Within PBE0-D3(BJ)//ωB97X-D3(BJ), OH⁻ formation from gaseous Os(OH)3 by electron-induced ion-pair dissociation, leaving Os(OH)2⁺ (remark: not checked against measurements; includes a large, rough spin-orbit shift; a ground state's spin is unsure) is found to have a thermodynamic threshold (T = 0 K) of 10.02 eV.
The reaction O-H* + SiMe3(NMe2) → O-SiMe3* + HNMe2 (SiMe3(NMe2) = (dimethylamino)trimethylsilane) on dried amorphous SiO2, with strained, exposed Si and 1.4 free OH per nm² (1.45 nm² cell, gas at 10 Pa) was studied in transition-state theory on optB88-vdW//r2SCAN+rVV10 (remark: r2SCAN+rVV10 missed its lab check on sticking probabilities; one patch of a glass that a learned potential made; the slab has a lower form; with estimated vibrations), where its log10 of the site-normalised net rate (s⁻¹) at 150 °C, parallel reactions not considered equals -0.4, its log10 of the site-normalised net rate (s⁻¹) at 250 °C, parallel reactions not considered equals 2.5, its log10 of the site-normalised net rate (s⁻¹) at 350 °C, parallel reactions not considered equals 3.3 and its log10 of the site-normalised net rate (s⁻¹) at 450 °C, parallel reactions not considered equals 2.8.
the reaction SnOCl2(g) + e⁻ → SnCl2⁺(g) + O⁻(g) + e⁻ was studied in r2SCAN-D4//ωB97X-D3(BJ) (remark: not checked against measurements), where its thermodynamic threshold (T = 0 K) equals 10.77 eV.
Mg at the symmetric Σ5 (210)[001] tilt GB in Mo (bcc) (replacing Mo, 1.13 solute atoms per nm²) was studied in PBEsol + Landauer transport (remark: the same calculation in r2SCAN missed its lab check on pure metals' clean boundaries; may not be converged), where its added area-specific resistance vs. the undoped boundary equals 0.045 fΩ m², its area-normalized resistance equals 0.952 fΩ m², its mean electron reflection probability equals 54.4 % and its Landauer–Büttiker conductance per unit area equals 0.5712 ×10¹⁵ S/m².
Within HSE06 on r2SCAN geometries, an In atom (bonded to 4 O at 2.03 to 2.20 Å) in a-InGaZnO (In:Ga:Zn = 2:1:3) (quenched, defect-free, sample ID 2) (remark: such values missed their lab check, which had only other elements; a learned potential made the glass) is found to have a C_Q (e²qQ/h) of ¹¹⁵In of 249 MHz.
Within RPBE-D3//r2SCAN+rVV10, RuCp2 adsorbed on fluorinated rutile SnO2(110), with 4.7 terminal F and 4.7 bridging F per nm² (coverage 0.78 per nm², intact) (remark: not checked against measurements; the gap nearly closes, so it's sensitive to the cell and method; depends on the slab's thickness) is found to have an adsorption energy E_ads (negative = exothermic) of -1.50 eV.
Within r2SCAN-D4/SMD//B3LYP-D4, the bond-cleaving attack of water, assisted by F⁻, on the Si–N bond of the Si3N4 cluster model Si(NH2)2F-NHSiH3 in the aqueous phase (3 additional explicit H₂O, etchant at 1 mol L⁻¹, alternative pathway (associative) rather than the lowest found) (remark: this method missed its lab check; ωB97M-V's Si-N barriers are far below those from measured etch rates) is found to have an activation free energy at 25 °C (largest rise from the reactants or any earlier minimum) of 63.6 kJ/mol.
beta-LiAl (single-crystalline, specularity parameter p = 0, average over crystal orientations) was studied in RPBE + a Boltzmann size-effect model (remark: not checked against measurements; its bulk resistivity comes from a calculation that missed its lab check), where its 295 K resistivity of a square nanowire, 5 nm × 5 nm cross-section equals 102 micro-ohm cm, its 295 K resistivity of a square nanowire, 10 nm × 10 nm cross-section equals 68.9 micro-ohm cm, its 295 K resistivity of a square nanowire, 20 nm × 20 nm cross-section equals 51.9 micro-ohm cm and its 295 K resistivity of a square nanowire, 50 nm × 50 nm cross-section equals 41.7 micro-ohm cm.
Zn replacing Sc in monoclinic ordered Sc0.125Al0.875N [Cm] (ordered alloy) was studied in r2SCAN, where its Q_Bader(Zn), q = -1 equals 1.08 e.
aqueous Ge-Si scission with HF as the etching species (GeH(OH)2-SiH3 cluster for SiGe) (explicit solvation by 3 further H2O, 1 mol dm⁻³ etchant, by an associative mechanism) was studied in ωB97M-V/C-PCM//B3LYP-D4 (remark: this method missed its lab check; ωB97M-V's barriers for Ge and SiGe are far above those from measured etch rates), where its activation free energy at 25 °C (largest rise from the reactants or any earlier minimum) equals 166.9 kJ/mol and its log10 of the per-bond transition state theory rate in s⁻¹ at 25 °C in 1 M etchant equals -16.4.
Within ωB97M-V//r2SCAN+rVV10, the reaction O-H* + InCl3 → O-InCl2* + HCl (first ligand exchange) on hydroxylated β-Ga2O3(010) surface (5.8 terminal OH nm⁻², 5.8 bridging OH nm⁻²) (slab model with a 1.37 nm² lateral cell) (remark: r2SCAN+rVV10 missed its lab check on barriers; no saddle was found) is found to have an energy barrier measured from the adsorbed state of 2.33 eV.
Within HSE06 on r2SCAN geometries, an additional iridium atom in the amorphous Si3N4 matrix (charge state q = 0, arithmetic mean over cells) (remark: not checked against measurements; a learned potential made the glass; the guest binds to a flaw of the glass in some cells) is found to have a barrier for 10 Å migration out of its deepest site of 3.88 eV.
The reaction pyrrole → NC4H4* + H* (by N-H scission) on bare (110) face of tungsten (1.13 nm² supercell, gas pressure 10 Pa) was studied in transition-state theory on rev-vdW-DF2//r2SCAN+rVV10 (remark: this method missed its lab check on sticking probabilities; assumes that the H is carried off; with estimated vibrations), where its log10 of the site-normalised net rate (s⁻¹) at 150 °C, parallel reactions not considered equals 3.5, its log10 of the site-normalised net rate (s⁻¹) at 250 °C, parallel reactions not considered equals 4.4, its log10 of the site-normalised net rate (s⁻¹) at 350 °C, parallel reactions not considered equals 4.4 and its log10 of the site-normalised net rate (s⁻¹) at 450 °C, parallel reactions not considered equals 4.4.
Within transition-state theory on ωB97M(2)//PBE0-D3(BJ), the gas-phase reaction ZrCl3(NHiPr) → ZrHCl3 + HN=CMe2 (remark: not checked against measurements; the saddle lies below the separated products) is found to have a base-10 logarithm of the high-pressure limiting rate constant (in s⁻¹) at 200 °C of -5.1, a base-10 logarithm of the high-pressure limiting rate constant (in s⁻¹) at 300 °C of -1.0 and a base-10 logarithm of the high-pressure limiting rate constant (in s⁻¹) at 400 °C of 1.2.
The (101) face of tetragonal VAl3 [I4/mmm] (outer planes as cut: Al/Al/Al/V at depths of 0.0/0.9/1.7/2.6 Å, axes: 3.8 × 3.8 × 8.3 Å) was studied in r2SCAN+rVV10//rev-vdW-DF2 (remark: not checked against measurements), where its specific surface energy (at mid-range chemical potentials) equals 2.02 J m-2.
An O atom (neighbours Ga at 1.82 Å (which has 3 O), In at 2.14 Å (5 O), In at 2.20 Å (5 O), Ga at 2.34 Å (5 O); 3.16 Å from the defect) at an O vacancy (charge +1; the missing O was bonded to 1 In and 2 Ga; nearest metals Ga at 1.7 Å, In at 1.9 Å, Ga at 2.3 Å, Ga at 3.2 Å and Ga at 3.4 Å) in amorphous oxide of In and Ga in the atomic ratio 1:5 was studied in HSE06 on r2SCAN geometries (remark: not checked against measurements; a learned potential made the glass; this form is never the stable one in HSE06), where its ¹⁷O isotropic hfcc equals -36.0 MHz, its principal ¹⁷O hyperfine coupling constant of smallest magnitude equals -24.4 MHz, its oxygen-17 principal hyperfine parameter A of intermediate magnitude equals -24.8 MHz and its ¹⁷O HFC tensor principal value of greatest magnitude equals -58.9 MHz.
HCO⁺ formation from gas-phase O2CH (e⁻ + O2CH → HCO⁺ + O + 2e⁻) (parent molecule: the neutral radical of the formato ligand) was studied in r2SCAN-D4//ωB97X-D3(BJ) (remark: not checked against measurements), where its thermodynamic threshold (T = 0 K) equals 13.03 eV.
Within PBEsol + Boltzmann transport with a constant relaxation time, orthorhombic LuNiGa2 [Cmcm] (r2SCAN cell and atomic positions, with b > c > a) (remark: the same calculation in r2SCAN missed its lab check on Hall coefficients for a constant mean free path) is found to have an ordinary RH at 295 K (H ∥ a, low-field limit, negative if electron-like) of 1.25 ×10⁻¹⁰ m³/C, a weak-field ordinary Hall coefficient at 295 K with the magnetic field along the b axis of 4.67 ×10⁻¹⁰ m³/C, a low-field ordinary Hall coefficient RH at 295 K for B ∥ c of 3.77 ×10⁻¹⁰ m³/C and an orientation-averaged normal Hall coefficient at 295 K (low field, negative for n-type conduction) of 3.23 ×10⁻¹⁰ m³/C.
Within r2SCAN+rVV10, cubic zinc-blende Ga0.75Sc0.25N with 12.5% of the cations substituted by Gd (relaxed lattice parameters and positions (zero stress), one Ga30Sc12Gd6N48 SQS, no configurational averaging) is found to have an average effective coordination number of Ga of 4.0, a mean interatomic distance from Ga to its bonded neighbors of 1.971 Å, an average effective coordination number of Sc of 4.0, a mean interatomic distance from Sc to its bonded neighbors of 2.080 Å, an average effective coordination number of Gd of 4.0 and a mean interatomic distance from Gd to its bonded neighbors of 2.245 Å.
the gas-phase reaction AlBrI2 → AlI2 + Br was studied in r2SCAN+rVV10//PBE0-D3(BJ) (remark: not checked against measurements), where its ΔrH(298 K) equals 392.6 kJ/mol.
Within r2SCAN on r2SCAN+rVV10 geometries, a Cl atom (bonded to Si; accepting an H bond from O) of intact adsorbed Si(nPr)Cl3 on hydroxylated monoclinic HfO2(-111), with 2.3 terminal OH and 2.3 bridging OH per nm² (coverage 0.76 per nm²) (remark: at best metastable, as a reacted form is lower) is found to have a ground-state q_Bader(Cl) of -0.76 e, a final-state partial charge on Cl from Bader analysis, including the charge of the core hole of 0.01 e and a gain in QTAIM electron population of the adsorbate due to the core hole (exaggerates the charge transfer) of 0.13.
the gas-phase dissociative ionization e⁻ + InMe2(GeH3) → InMe2 + GeH3⁺ + 2 e⁻ was studied in B2GP-PLYP-D3(BJ)//ωB97X-D3(BJ) (remark: not checked against measurements), where its thermodynamic threshold (T = 0 K) equals 10.57 eV.
The reaction Hthd → thd* + H* (by O-H scission, opening one of the surface's Si-N bonds; Hthd = 2,2,6,6-tetramethyl-3,5-heptanedione (enol)) on amorphous Si3N4 surface with 4.3 NH2 nm⁻² and 4.3 NH nm⁻² (2.33 nm² of surface per supercell) was studied in ωB97M-V//r2SCAN+rVV10 (remark: r2SCAN+rVV10 missed its lab check on barriers; its edge-sharing tetrahedra may be unusually reactive; one patch of a glass that a learned potential made; the slab has a lower form), where its reaction barrier from the adsorbed state equals 0.53 eV and its ΔE‡ relative to the separated reactants equals -0.46 eV.
Within r2SCAN on HSE06 geometries, substitutional Ag in Si (charge 0, spin 1/2, about Cs symmetry, nucleus: Si with 3 Si at 2.32 to 2.34 Å and 1 Ag at 2.45 Å, 4.0 Å from the atom with the most spin) (remark: not the lowest state that a search found; not HSE06's ground state; may be spin-contaminated; sensitive to the k-mesh) is found to have an integrated spin magnetization in the atom's Voronoi volume of 0.209 electrons.